First-principles data

PET-OMAD-S (machine-learned potential) gives chalcopyrite CuAlS$_2$ (I$\bar{4}$2d) a direction-averaged lattice contribution to the thermal conductivity at 300 K of 6.335 W m-1 K-1, a lattice thermal conductivity κ$_⊥$ (normal to c) at 300 K of 6.242 W m-1 K-1, a c-axis phonon thermal conductivity κ$_{ph}$ at T = 300 K of 6.522 W m-1 K-1 and an average lattice thermal conductivity of the isotopically pure crystal at 300 K of 6.357 W m-1 K-1.